ordered Ga0.5Al0.5Sb (P-4m2, tetragonal), strontium dopant on a gallium site, an ordered alloy by HSE06 -> distance from the Sr atom to its nearest neighbour, Sb (charge 0) 3.06 Å, displacement of the Sr atom from the lattice site (charge 0) 0.88 Å, distance from the Sr atom to its nearest neighbour, Sb (charge -1) 3.09 Å, displacement of the Sr atom from the lattice site (charge -1) 1.00 Å